Relaxed structures from a DFT study of Se on Si's site at the perfect 60° dislocation in Si (Fd-3m)

They can include metastable forms and reference structures, such as a clean host or a free molecule. Learned potentials proposed many of the starting structures, and made any amorphous part.

The defect in the dipole's cell (SeSi575), relaxed in r2SCAN:
576
Lattice="18.2425 -18.9558 -1.0481 21.6862 18.9558 0.6063 0 0 15.3992" pbc="T T T"
Si 23.865 -0.392 -0.206
Si 26.006 0.495 -0.179
Si 17.625 -2.761 -0.063
Si 19.823 -16.199 0.017
Si 22.108 -15.4 0.027
Si 22.263 -5.918 0.047
Si 15.476 -3.599 0.007
Si 22.108 -3.552 -0.039
Si 24.318 -2.729 -0.018
Si 15.475 -15.431 0.072
Si 15.635 -13.082 0.141
Si 22.275 -13.03 0.074
Si 24.549 -12.265 0.112
Si 17.842 -12.25 0.092
Si 17.891 -9.89 0.109
Si 24.597 -9.868 0.108
Si 20.102 -9.082 0.083
Si 13.5 -6.836 0.147
Si 20.051 -6.718 0.05
Si 26.85 -6.634 0.118
Si 15.641 -5.952 0.088
Si 29.112 -3.277 0.143
Si 11.298 -3.182 0.144
Si 13.54 -9.154 0.179
Si 26.853 -9.064 0.165
Si 29.103 -5.739 0.183
Si 11.343 -9.888 0.346
Si 10.891 -0.934 0.332
Si 31.566 -2.62 0.39
Si 9.129 -6.148 0.484
Si 38.804 -0.426 0.53
Si 6.914 -6.789 0.604
Si 9.144 -3.861 0.59
Si 32.304 -0.322 0.571
Si 34.561 0.392 0.55
Si 34.942 2.732 0.743
Si 4.992 -2.747 0.759
Si 30.789 3.872 0.946
Si 33.026 6.762 0.891
Si 5.436 -0.411 0.973
Si 7.71 0.31 1.041
Si 1.151 0.412 0.983
Si 29.347 0.732 1.026
Si 30.807 6.149 1.026
Si 8.399 2.621 1.135
Si 28.6 9.86 1.139
Si 28.712 2.966 1.24
Si 10.839 3.292 1.34
Si 10.84 5.747 1.294
Si 26.464 6.768 1.29
Si 13.087 9.065 1.314
Si 26.412 9.098 1.284
Si 24.305 13.064 1.348
Si 17.675 5.913 1.427
Si 24.302 5.935 1.379
Si 13.092 6.639 1.356
Si 19.887 6.709 1.421
Si 19.837 9.072 1.398
Si 15.344 9.864 1.376
Si 22.048 9.876 1.371
Si 22.098 12.236 1.397
Si 15.393 12.258 1.382
Si 17.667 13.021 1.42
Si 24.46 15.416 1.422
Si 15.619 2.726 1.489
Si 22.31 2.747 1.521
Si 17.827 3.548 1.505
Si 24.457 3.586 1.463
Si 17.836 15.388 1.477
Si 20.122 16.187 1.485
Si 13.972 -0.459 1.673
Si 20.551 -0.411 1.71
Si 27.335 -0.267 1.693
Si 16.11 0.388 1.658
Si 22.733 0.407 1.706
Si 18.757 -3.565 1.877
Si 25.554 -3.491 1.937
Si 14.375 -2.809 1.926
Si 20.942 -2.758 1.864
Si 16.517 -16.238 1.979
Si 18.755 -15.399 1.953
Si 18.929 -13.039 2.007
Si 21.168 -12.236 2
Si 21.221 -9.867 2.007
Si 16.799 -9.096 2.04
Si 23.459 -9.075 2.023
Si 16.741 -6.743 2.013
Si 23.425 -6.695 1.983
Si 18.924 -5.925 1.967
Si 25.66 -5.876 2.02
Si 12.364 -3.911 2.048
Si 27.796 -2.603 1.997
Si 14.584 -12.259 2.077
Si 14.616 -9.924 2.1
Si 27.975 -9.914 2.109
Si 30.233 -6.61 2.137
Si 12.435 -6.193 2.125
Si 10.237 -9.17 2.309
Si 32.525 -5.884 2.26
Si 32.653 -3.501 2.311
Si 10.231 -6.869 2.369
Si 34.998 -2.764 2.367
Si 31.265 0.687 2.417
Si 8.125 -2.954 2.55
Si 35.529 -0.437 2.48
Si 37.789 0.377 2.481
Si 5.866 -5.967 2.551
Si 5.938 -3.64 2.651
Si 33.977 3.619 2.696
Si 10.843 -0.901 2.776
Si 31.781 2.943 2.79
Si 34.068 5.946 2.787
Si 2.193 -0.397 2.908
Si 4.48 0.406 2.942
Si 8.566 -0.671 2.962
Si 4.953 2.744 2.999
Si 29.715 6.834 2.989
Si 29.695 9.134 3.043
Si 7.299 3.468 3.062
Si 7.42 5.86 3.094
Si 27.576 5.975 3.189
Si 9.708 6.604 3.196
Si 11.963 9.91 3.22
Si 25.319 9.913 3.202
Si 12.145 2.625 3.319
Si 27.687 3.629 3.266
Si 14.282 5.88 3.302
Si 21.009 5.916 3.348
Si 16.517 6.693 3.339
Si 23.194 6.727 3.303
Si 16.481 9.073 3.309
Si 23.139 9.08 3.286
Si 18.72 9.86 3.322
Si 18.774 12.228 3.341
Si 25.35 12.245 3.251
Si 21.015 13.029 3.333
Si 18.991 2.749 3.448
Si 25.571 2.781 3.39
Si 14.391 3.496 3.377
Si 21.174 3.557 3.426
Si 21.193 15.389 3.398
Si 23.435 16.222 3.375
Si 12.685 0.306 3.5
Si 17.225 -0.422 3.621
Si 23.968 -0.389 3.642
Si 19.39 0.402 3.606
Si 26.155 0.479 3.623
Si 22.113 -3.55 3.809
Si 17.635 -2.766 3.792
Si 24.331 -2.738 3.828
Si 19.821 -16.197 3.868
Si 15.477 -15.432 3.92
Si 22.103 -15.393 3.876
Si 22.272 -13.027 3.923
Si 17.844 -12.251 3.943
Si 20.103 -9.082 3.932
Si 20.053 -6.717 3.896
Si 15.642 -5.956 3.943
Si 22.266 -5.918 3.895
Si 15.488 -3.602 3.851
Si 11.22 -3.001 3.857
Si 15.636 -13.078 3.983
Si 24.545 -12.263 3.96
Si 17.892 -9.89 3.959
Si 24.594 -9.87 3.957
Si 26.85 -9.07 4.015
Si 26.844 -6.644 3.969
Si 29.096 -5.756 4.034
Si 29.092 -3.307 3.984
Si 13.546 -9.184 4.058
Si 13.514 -6.874 4.052
Si 11.341 -9.907 4.202
Si 31.523 -2.646 4.22
Si 9.137 -6.101 4.321
Si 32.129 -0.324 4.319
Si 6.922 -6.756 4.448
Si 9.136 -3.802 4.413
Si 38.819 -0.433 4.392
Si 34.447 0.402 4.378
Si 5.016 -2.749 4.625
Si 34.94 2.733 4.586
Si 33.021 6.741 4.746
Si 1.142 0.416 4.832
Si 30.813 3.783 4.783
Si 5.534 -0.423 4.866
Si 30.807 6.081 4.87
Si 7.879 0.289 4.979
Si 8.431 2.627 4.996
Si 28.599 9.893 4.986
Si 10.846 5.752 5.149
Si 26.442 6.819 5.077
Si 26.404 9.139 5.1
Si 10.854 3.3 5.199
Si 24.302 5.936 5.217
Si 13.096 6.641 5.208
Si 13.088 9.066 5.166
Si 19.835 9.074 5.247
Si 15.346 9.859 5.23
Si 22.048 9.879 5.218
Si 15.397 12.249 5.238
Si 22.098 12.239 5.248
Si 24.309 13.063 5.198
Si 15.605 2.727 5.333
Si 28.726 2.949 5.267
Si 17.819 3.543 5.35
Si 24.453 3.581 5.298
Si 17.669 5.911 5.275
Si 19.882 6.709 5.268
Si 17.67 13.014 5.272
Si 17.842 15.379 5.331
Si 24.473 15.417 5.282
Si 20.123 16.183 5.336
Si 22.304 2.75 5.358
Si 13.838 -0.504 5.492
Si 20.563 -0.412 5.535
Si 16.003 0.377 5.484
Si 22.734 0.409 5.509
Si 18.761 -3.57 5.729
Si 20.944 -2.759 5.711
Si 27.264 -0.319 5.653
Si 16.514 -16.235 5.83
Si 18.754 -15.403 5.807
Si 23.418 -6.702 5.835
Si 18.931 -5.928 5.818
Si 12.291 -3.741 5.81
Si 25.545 -3.505 5.789
Si 14.377 -2.812 5.762
Si 18.927 -13.042 5.86
Si 14.597 -12.277 5.932
Si 21.167 -12.24 5.853
Si 21.218 -9.871 5.859
Si 16.803 -9.096 5.891
Si 23.456 -9.082 5.874
Si 16.748 -6.741 5.864
Si 12.388 -6.066 5.941
Si 25.653 -5.887 5.873
Si 27.793 -2.636 5.856
Si 14.632 -9.951 5.96
Si 27.975 -9.912 5.961
Si 30.231 -6.609 5.99
Si 10.242 -9.148 6.149
Si 32.522 -5.874 6.106
Si 10.222 -6.845 6.208
Si 32.647 -3.487 6.152
Si 34.994 -2.76 6.21
Si 35.488 -0.426 6.297
Si 37.767 0.382 6.315
Si 31.386 0.649 6.298
Si 5.883 -5.957 6.408
Si 8.188 -2.952 6.423
Si 29.103 0.876 6.414
Si 5.984 -3.628 6.516
Si 34.006 3.622 6.553
Si 34.078 5.948 6.64
Si 2.167 -0.397 6.746
Si 31.82 2.939 6.652
Si 4.437 0.416 6.757
Si 4.948 2.749 6.843
Si 29.71 6.848 6.814
Si 8.771 -0.727 6.918
Si 7.297 3.481 6.904
Si 7.417 5.869 6.94
Si 29.702 9.148 6.876
Si 27.504 6.165 7.019
Si 9.707 6.609 7.046
Si 25.323 9.915 7.048
Si 27.572 3.88 7.057
Si 23.193 6.731 7.142
Si 23.141 9.084 7.132
Si 11.963 9.911 7.073
Si 25.362 12.249 7.099
Si 12.15 2.595 7.178
Si 25.556 2.791 7.225
Si 14.39 3.486 7.231
Si 14.281 5.873 7.155
Si 21.008 5.917 7.193
Si 16.516 6.689 7.191
Si 16.48 9.069 7.163
Si 18.719 9.858 7.175
Si 18.772 12.226 7.196
Si 21.011 13.026 7.185
Si 23.421 16.219 7.221
Si 18.984 2.748 7.291
Si 21.166 3.558 7.266
Si 21.183 15.386 7.251
Si 17.209 -0.421 7.428
Si 12.752 0.28 7.423
Si 19.381 0.4 7.421
Si 23.819 -0.4 7.487
Si 25.961 0.443 7.47
Si 17.623 -2.762 7.633
Si 19.819 -16.203 7.724
Si 22.105 -15.402 7.731
Si 20.048 -6.722 7.75
Si 22.26 -5.924 7.746
Si 15.475 -3.599 7.705
Si 22.104 -3.558 7.659
Si 24.312 -2.736 7.673
Si 15.483 -15.436 7.781
Si 15.637 -13.085 7.844
Si 22.272 -13.033 7.776
Si 17.843 -12.252 7.795
Si 24.547 -12.268 7.814
Si 17.89 -9.892 7.81
Si 24.594 -9.873 7.809
Si 20.101 -9.085 7.783
Si 13.5 -6.835 7.847
Si 26.844 -6.643 7.821
Si 15.641 -5.952 7.787
Si 29.097 -3.297 7.843
Si 11.3 -3.18 7.843
Si 13.542 -9.152 7.878
Si 26.85 -9.07 7.868
Si 29.097 -5.751 7.89
Si 11.343 -9.882 8.046
Si 10.894 -0.932 8.031
Si 31.541 -2.632 8.074
Si 9.13 -6.143 8.184
Si 38.784 -0.424 8.25
Si 32.229 -0.327 8.223
Si 6.915 -6.783 8.303
Si 9.145 -3.857 8.289
Si 34.503 0.392 8.255
Si 34.951 2.728 8.446
Si 4.993 -2.748 8.459
Si 30.802 3.846 8.603
Si 33.027 6.768 8.587
Si 5.439 -0.412 8.674
Si 7.712 0.31 8.741
Si 1.14 0.409 8.694
Si 30.811 6.131 8.702
Si 8.4 2.621 8.835
Si 28.597 9.867 8.836
Si 29.053 0.915 8.869
Si 28.637 3.169 8.959
Si 10.841 3.292 9.04
Si 10.841 5.747 8.995
Si 26.408 6.861 8.963
Si 13.087 9.067 9.017
Si 26.386 9.166 8.973
Si 24.308 13.057 9.045
Si 24.428 3.588 9.129
Si 17.676 5.913 9.126
Si 24.282 5.942 9.067
Si 13.094 6.639 9.058
Si 19.888 6.709 9.117
Si 19.838 9.072 9.096
Si 15.344 9.866 9.081
Si 22.05 9.876 9.067
Si 22.099 12.234 9.096
Si 15.39 12.262 9.091
Si 17.666 13.022 9.125
Si 24.463 15.411 9.121
Si 15.619 2.726 9.187
Si 22.281 2.754 9.206
Si 17.827 3.547 9.201
Si 17.829 15.391 9.187
Si 20.116 16.188 9.191
Si 13.976 -0.457 9.371
Si 20.497 -0.418 9.393
Si 27.169 -0.287 9.428
Si 16.115 0.389 9.354
Si 22.656 0.409 9.37
Si 18.75 -3.571 9.575
Si 25.539 -3.49 9.635
Si 14.376 -2.809 9.626
Si 20.931 -2.761 9.558
Si 16.506 -16.241 9.693
Si 18.747 -15.403 9.66
Si 18.924 -13.042 9.711
Si 21.164 -12.238 9.702
Si 21.218 -9.87 9.709
Si 16.793 -9.102 9.74
Si 23.456 -9.078 9.723
Si 16.736 -6.748 9.713
Si 23.419 -6.698 9.684
Si 18.919 -5.931 9.667
Si 25.653 -5.876 9.721
Si 12.365 -3.909 9.748
Si 27.78 -2.597 9.697
Si 14.574 -12.268 9.776
Si 14.61 -9.931 9.8
Si 27.975 -9.915 9.812
Si 30.228 -6.607 9.844
Si 12.437 -6.191 9.825
Si 10.238 -9.164 10.008
Si 32.516 -5.865 9.964
Si 32.628 -3.473 10.02
Si 10.232 -6.864 10.069
Si 34.977 -2.756 10.072
Si 31.16 0.677 10.061
Si 35.445 -0.421 10.208
Si 37.736 0.38 10.193
Si 5.867 -5.966 10.253
Si 8.127 -2.953 10.25
Si 5.94 -3.639 10.352
Si 33.955 3.602 10.388
Si 10.848 -0.9 10.476
Si 31.752 2.918 10.465
Si 34.055 5.934 10.481
Si 2.197 -0.403 10.608
Si 4.483 0.405 10.643
Si 8.57 -0.67 10.661
Si 4.955 2.743 10.7
Si 29.712 6.83 10.67
Si 29.699 9.133 10.734
Si 7.3 3.467 10.763
Si 7.42 5.859 10.795
Si 27.549 3.847 10.887
Si 27.508 6.144 10.87
Si 9.709 6.604 10.897
Si 11.962 9.912 10.924
Si 25.312 9.926 10.919
Si 12.148 2.625 11.02
Si 14.286 5.879 11.002
Si 21.004 5.918 11.05
Si 16.521 6.692 11.04
Si 23.187 6.731 11
Si 16.483 9.072 11.011
Si 23.136 9.083 10.987
Si 18.723 9.858 11.024
Si 18.776 12.226 11.042
Si 25.348 12.253 10.96
Si 21.017 13.026 11.034
Si 18.985 2.748 11.149
Si 25.516 2.81 11.069
Si 14.395 3.495 11.078
Si 21.166 3.56 11.125
Si 21.194 15.386 11.098
Si 23.439 16.214 11.076
Si 12.691 0.306 11.2
Si 17.219 -0.424 11.325
Si 23.809 -0.399 11.315
Si 19.382 0.401 11.311
Si 25.942 0.475 11.282
Si 22.098 -3.557 11.507
Si 17.632 -2.768 11.492
Si 24.306 -2.73 11.52
Si 19.823 -16.198 11.568
Si 15.445 -15.438 11.625
Si 22.105 -15.393 11.576
Si 22.273 -13.027 11.623
Si 17.833 -12.256 11.644
Si 20.097 -9.087 11.632
Si 20.046 -6.723 11.597
Si 15.639 -5.96 11.644
Si 22.258 -5.922 11.594
Si 15.487 -3.604 11.552
Si 11.222 -3.001 11.558
Si 15.62 -13.085 11.685
Si 24.546 -12.262 11.66
Si 17.885 -9.896 11.659
Si 24.594 -9.868 11.657
Si 26.849 -9.067 11.716
Si 26.841 -6.64 11.669
Si 29.087 -5.746 11.739
Si 29.081 -3.29 11.684
Si 13.541 -9.189 11.758
Si 13.512 -6.878 11.752
Si 11.336 -9.912 11.9
Si 31.495 -2.603 11.933
Si 9.138 -6.1 12.022
Si 6.924 -6.759 12.147
Si 9.137 -3.801 12.114
Si 38.812 -0.433 12.081
Si 31.932 -0.244 12.149
Si 34.33 0.41 12.121
Si 5.018 -2.75 12.325
Si 34.896 2.723 12.295
Si 33.014 6.734 12.441
Si 1.139 0.415 12.524
Si 30.809 3.779 12.465
Si 5.539 -0.424 12.564
Si 30.798 6.081 12.561
Si 7.882 0.289 12.679
Se 28.958 0.856 12.659
Si 8.434 2.627 12.696
Si 28.602 9.888 12.684
Si 28.629 3.151 12.781
Si 10.848 5.751 12.849
Si 26.428 6.845 12.823
Si 26.398 9.158 12.827
Si 10.857 3.3 12.899
Si 24.29 5.95 12.923
Si 13.098 6.64 12.908
Si 13.09 9.066 12.866
Si 19.837 9.071 12.95
Si 15.346 9.864 12.928
Si 22.05 9.876 12.923
Si 22.1 12.236 12.949
Si 15.394 12.258 12.936
Si 24.312 13.058 12.911
Si 15.608 2.725 13.037
Si 24.433 3.599 12.997
Si 17.672 5.908 12.978
Si 19.885 6.706 12.974
Si 17.669 13.016 12.97
Si 17.837 15.381 13.026
Si 24.477 15.413 12.986
Si 20.121 16.183 13.033
Si 22.29 2.755 13.062
Si 17.823 3.541 13.056
Si 13.841 -0.504 13.196
Si 16.006 0.377 13.193
Si 22.706 0.414 13.236
Si 20.544 -0.413 13.254
Si 27.041 -0.287 13.276
Si 18.757 -3.574 13.431
Si 20.939 -2.76 13.414
Si 16.508 -16.234 13.524
Si 18.751 -15.401 13.502
Si 23.423 -6.689 13.534
Si 18.926 -5.934 13.518
Si 12.291 -3.743 13.511
Si 25.542 -3.471 13.486
Si 14.377 -2.813 13.463
Si 18.927 -13.04 13.557
Si 14.567 -12.301 13.633
Si 21.167 -12.236 13.551
Si 21.22 -9.866 13.558
Si 16.791 -9.107 13.591
Si 23.46 -9.073 13.573
Si 16.742 -6.749 13.564
Si 12.386 -6.069 13.641
Si 25.661 -5.865 13.571
Si 27.794 -2.575 13.551
Si 14.617 -9.969 13.66
Si 27.976 -9.91 13.659
Si 30.232 -6.604 13.686
Si 10.239 -9.155 13.849
Si 32.521 -5.862 13.803
Si 32.642 -3.469 13.848
Si 10.221 -6.851 13.908
Si 34.993 -2.755 13.906
Si 35.486 -0.422 13.977
Si 37.766 0.382 14.002
Si 5.884 -5.961 14.109
Si 8.187 -2.953 14.123
Si 5.984 -3.631 14.216
Si 31.011 0.656 14.3
Si 33.918 3.567 14.256
Si 34.04 5.906 14.341
Si 2.172 -0.396 14.437
Si 31.693 2.911 14.399
Si 4.441 0.417 14.451
Si 4.952 2.749 14.54
Si 29.717 6.837 14.518
Si 8.769 -0.728 14.619
Si 7.299 3.482 14.602
Si 7.419 5.87 14.639
Si 29.699 9.139 14.575
Si 27.536 6.083 14.715
Si 9.708 6.61 14.745
Si 27.607 3.772 14.782
Si 23.143 9.083 14.84
Si 11.964 9.915 14.77
Si 25.33 9.904 14.781
Si 25.365 12.242 14.816
Si 12.15 2.593 14.879
Si 25.537 2.811 14.929
Si 14.39 3.485 14.932
Si 14.281 5.871 14.855
Si 21.013 5.915 14.903
Si 16.516 6.688 14.891
Si 23.197 6.73 14.858
Si 16.48 9.068 14.86
Si 18.719 9.857 14.874
Si 18.772 12.225 14.892
Si 21.011 13.025 14.884
Si 21.185 15.385 14.946
Si 23.421 16.221 14.919
Si 18.992 2.748 15.001
Si 21.176 3.555 14.983
Si 17.215 -0.42 15.141
Si 12.75 0.278 15.124
Si 19.39 0.4 15.146
